Computed values

## AgBrF₄ (C2/m)
r2SCAN+rVV10 results
density: 4.78 g/cm³
cohesive energy: 2.43 eV/atom